Calculated properties

| crystal | symmetry | case | functional | z − z_bulk (z along the outward normal of the vicinal surface) [angstrom] | average change from bulk in the lengths of bonds to neighboring atoms [%] | mean energy of the filled d states (E_F set to zero) [eV] |
|---|---|---|---|---|---|---|
| nickel monoaluminide | #221 | [001] step on the (110) surface, unreconstructed monolayer-high step on vicinal (430) with 14.2 Å wide terraces, second most favorable edge termination in PBEsol at the midpoint of the chemical potential range, 8-fold Ni as its least coordinated atom, Al-deficient by 0.5 atoms per step repeat compared with bulk plus terraces, at the 11-fold coordinated Ni atom with a 2.98 Å bond cutoff | DFT (PBEsol) | 0.00 | -0.4 | -1.93 |